DFT results

compound & case & theory & remark & Hf 4f7/2 core ionization energy (relative to the vacuum level of the surface with no adsorbate, calibrated using one experimental peak) [eV] \\
\hline
fluorinated m-HfO2(-111) at a coverage of 18.3 F atoms nm⁻² & surface Hf atom (bonded to 4 F and 4 O; 2.2 Å below the adsorbate-free surface's top heavy atom) beside intact adsorbed MeSH, surface concentration Γ = 0.76 nm⁻² & r2SCAN ΔSCF on r2SCAN+rVV10 geometries & its lab check passed, but had no case like this; the surface is metastable, as it has a lower form; its calibration, in a metal, may not carry over; a bond of the surface opens; less sure for a transition metal in a compound & 24.78 \\